{"formula": "clean Cu(111)", "case": "reaction [C6H6N]* + Ir(MeCp)(chd) → MeCp* + [C6H6N]Ir(chd) (Ir(MeCp)(chd) = (1,3-cyclohexadiene)(methylcyclopentadienyl)iridium) at a full inhibitor layer of aniline (bound by aniline → C6H6N* + ½ H2; 5.4 per nm²), less one molecule per cell,, 1.48 nm² cell, gas at 10 Pa", "xc": "transition-state theory on optB88-vdW//r2SCAN+rVV10", "remark": "not checked against measurements; an inhibitor lifts off the surface, over an unknown barrier; from a constrained structure, not a true saddle; includes a rearrangement of the surface; the products lie above the transition state; the top may be a constrained point on the way into the layer; with estimated vibrations", "log10 of the net rate per site in s⁻¹, ignoring competing reactions (150 °C)": -22.3, "log10 of the net rate per site in s⁻¹, ignoring competing reactions (250 °C)": -18.8, "log10 of the net rate per site in s⁻¹, ignoring competing reactions (350 °C)": -15.3}
{"formula": "amorphous HfO2 film surface with an areal OH density of 6.7/nm²", "case": "reaction OH* + OctPO3H2 → C8H18O3P* + H2O (with further changes of bonds; OctPO3H2 = octylphosphonic acid), 2.39 nm² cell, gas at 10 Pa", "xc": "transition-state theory on ωB97M-V//r2SCAN+rVV10", "remark": "r2SCAN+rVV10 missed its lab check on sticking probabilities; a lower path may exist; no saddle was found; one patch of a glass that a learned potential made; other bonds change too; with estimated vibrations", "log10 of the net rate per site in s⁻¹, ignoring competing reactions (150 °C)": 4.3, "log10 of the net rate per site in s⁻¹, ignoring competing reactions (250 °C)": 4.2, "log10 of the net rate per site in s⁻¹, ignoring competing reactions (350 °C)": 4.2, "log10 of the net rate per site in s⁻¹, ignoring competing reactions (450 °C)": 4.1}